Simulation summary

Compound  System  Functional  Remark  Adsorption energy relative to that on the clean surface (positive = destabilized) [eV]
atomic hydrogen on the cobalt/silicon-terminated CoSi(100) surface precovered with phosphorus at 5.1 atoms/nm²  cell cross-section 1.56 nm^2  optB88-vdW//rev-vdW-DF2  the same calculation in rev-vdW-DF2 missed its lab check on clean surfaces; the clean surface's cell may differ in width  0.04
CHOH(ads) on Ru(0001) at a preadsorbed DMBD coverage of 1.3 nm⁻²  1.59 nm² cell, dmbd: 2,3-dimethylbutadiene  r²SCAN+rVV10//rev-vdW-DF2  the same calculation in rev-vdW-DF2 missed its lab check on clean surfaces; an adsorbed state may be short-lived; the clean surface's cell may differ in width  0.08
MoCl4 adsorbed on Mo(110) with an Al precoverage of 14.3 nm⁻²  cell cross-section 1.12 nm^2  optB88-vdW//rev-vdW-DF2  the same calculation in rev-vdW-DF2 missed its lab check on clean surfaces; it may split as it lands; an adsorbed state may be short-lived  2.09
SiH3SiH2 on Si-precovered (14.8 nm⁻²), Si-terminated Mo3Si(110)  cell cross-section 1.35 nm^2  RPBE//rev-vdW-DF2  the same calculation in rev-vdW-DF2 missed its lab check on clean surfaces; an adsorbate has partly split; the layer has a lower arrangement that the search missed  1.21
N2 adsorbate on Rh(111) precovered with ethylcyclopentadienyl at an areal density of 1.9 nm⁻²  cell cross-section 1.57 nm^2  rev-vdW-DF2  this method missed its lab check on clean surfaces; the clean surface's cell may differ in width  0.00
N2 adsorbate on Ir(111) precovered with ethylcyclopentadienyl at an areal density of 1.9 nm⁻²  cell cross-section 1.61 nm^2  rev-vdW-DF2  this method missed its lab check on clean surfaces; the clean surface's cell may differ in width  0.12
Ni(iPr-amd)2 adsorbed on Al/Ni-terminated NiAl(110) precovered with 21.9 Ni per nm²  1.64 nm² cell, iPr-amd: N,N'-diisopropylacetamidinate  RPBE//rev-vdW-DF2  the same calculation in rev-vdW-DF2 missed its lab check on clean surfaces; may include the slab's own magnetism; it binds differently on the clean surface  -2.13
Ni(dmap)2 adsorbed on Ni/Si-terminated NiSi(111) precovered with 5.2 Cl per nm²  1.54 nm² cell, dmap: 1-dimethylamino-2-propoxide  optB88-vdW//rev-vdW-DF2  the same calculation in rev-vdW-DF2 missed its lab check on clean surfaces; the layer rearranges into a higher form than its reference, and a lower one may exist; an adsorbed state may be short-lived; the search may have missed a lower arrangement of the layer  1.90
adsorbed SiH3SiHSiH3 on the mixed Ru/Si-terminated (110) surface of CsCl-type RuSi with a precoverage of 12.3 O atoms per nm²  cell cross-section 0.97 nm^2  r²SCAN+rVV10//rev-vdW-DF2  the same calculation in rev-vdW-DF2 missed its lab check on clean surfaces; the surface itself rearranges; the layer rearranges into a lower form than its reference; a bond is so stretched that an adsorbate may be little more than its pieces; an adsorbed state may be short-lived; the search may have missed a lower arrangement of the layer; may include a further rebuilding of the surface; the clean surface was searched harder than the layer  2.56
SiH3SiH2SiH2 adsorbed on Si-terminated IrSi(011) (axes b < a < c) precovered with 4.4 PF3 per nm²  cell cross-section 1.57 nm^2  optB88-vdW//rev-vdW-DF2  the same calculation in rev-vdW-DF2 missed its lab check on clean surfaces; an adsorbate has partly split; an adsorbed state may be short-lived  1.48
SiH3CH3 adsorbed on Si-terminated C54-TiSi2(111) precovered with 1.7 C6H6 per nm²  1.82 nm² cell  RPBE//rev-vdW-DF2  the same calculation in rev-vdW-DF2 missed its lab check on clean surfaces; an adsorbed state may be short-lived; the clean surface's cell may differ in width; it binds differently on the clean surface  0.08
AlH(CH3) adsorbed on Al-terminated θ-CuAl2(001) precovered with 2.2 dimethylaminopropoxide groups per square nanometre  1.83 nm² cell, dmap: 1-dimethylamino-2-propoxide  RPBE//rev-vdW-DF2  the same calculation in rev-vdW-DF2 missed its lab check on clean surfaces; the surface itself rearranges; the clean surface's cell may differ in width  0.26